DFT results

Boltzmann equation in r2SCAN+rVV10 predicts that InZnAsTe [Pmn2₁] (temperature: 300) has an isotropically averaged lattice contribution to the thermal conductivity at 300 K (vdW-corrected r2SCAN) of 11.53 W/(m K), a smallest eigenvalue of the κL tensor at 300 K (r2SCAN-BTE) of 10.67 W/(m K), a ratio of κL in the most conductive direction to that in the least conductive at 300 K (Boltzmann transport, r²SCAN) of 1.22, a mean ratio of phonon line width to phonon frequency at 300 K (DFT-BTE, r2SCAN) of 1.31 % and a ratio of coherence conductivity κc to total lattice thermal conductivity κL at 300 K (BTE with the r2SCAN functional) of 0.70 %. Boltzmann equation in r2SCAN+rVV10 gives Cu2BeSiTe4 [I-4] (temperature: 300) an isotropically averaged lattice contribution to the thermal conductivity at 300 K (vdW-corrected r2SCAN) of 12.6 W/(m K), a smallest eigenvalue of the κL tensor at 300 K (r2SCAN-BTE) of 12.48 W/(m K), a ratio of κL in the most conductive direction to that in the least conductive at 300 K (Boltzmann transport, r²SCAN) of 1.01, a mean ratio of phonon line width to phonon frequency at 300 K (DFT-BTE, r2SCAN) of 0.85 % and a ratio of coherence conductivity κc to total lattice thermal conductivity κL at 300 K (BTE with the r2SCAN functional) of 0.42 %. Boltzmann equation in r2SCAN+rVV10 predicts that WTe3O12 [R-3] (temperature: 300) has an isotropically averaged lattice contribution to the thermal conductivity at 300 K (vdW-corrected r2SCAN) of 34.52 W/(m K), a smallest eigenvalue of the κL tensor at 300 K (r2SCAN-BTE) of 29.79 W/(m K), a ratio of κL in the most conductive direction to that in the least conductive at 300 K (Boltzmann transport, r²SCAN) of 1.48, a mean ratio of phonon line width to phonon frequency at 300 K (DFT-BTE, r2SCAN) of 0.90 % and a ratio of coherence conductivity κc to total lattice thermal conductivity κL at 300 K (BTE with the r2SCAN functional) of 2.00 %. Boltzmann equation in r2SCAN+rVV10 predicts that Cd₂EuI₆ [R3̄m] (remark: without scattering by spins) has an isotropically averaged lattice contribution to the thermal conductivity at 300 K (vdW-corrected r2SCAN) of 0.80 W/(m K).